| Crystal | Space group | Method | Remark | Volume [Å3/atom] |
|---|---|---|---|---|
| AuAl | Pnma | r2SCAN+SOC | - | 17 |
| La₄In₂O | I4/mmm | r²SCAN | - | 30 |
| ordered Sr₀.₅Ca₁.₅Ge | Pmc2₁ | HSE | - | 30 |
| TbRu2P2 | I4/mmm | PET-OMat-S (machine-learned potential) | - | 16 |
| Mg₃NiIn₃Ge₂ | P6̄2m | r²SCAN | - | 20 |
| BaSrAu₃ | Amm2 | r²SCAN | - | 29 |
| Sc2TiZnN | P4/mmm | BEEF-vdW | - | 16 |
| Y₃MnAl₃Ge₂ | P6̄2m | GGA-PBEsol | not the ground state | 19 |
| PdPt₃O₂Cl₄ | C2/m | GGA-PBEsol | - | 20 |
| PdRh₂PtAg₂ | C2/m | HSE | - | 15 |
| Sc₂AsPO₆ | R3m | DFT-LDA | - | 14 |
| SrPdIn2Ga2 | Cmc21 | HSE12s | - | 23 |
| Mn3Co | I4/mmm | GGA-PBEsol | doubtful | 10 |
| ordered Ba₀.₂Ca₀.₈Se | C2/m | HSE | - | 28 |
| Cs₂OsO₂F₄ | C2/m | HSE | - | 20 |
| AgSn₄Se₅ | I4/m | PET-OMAD-S (machine-learned potential) | - | 25 |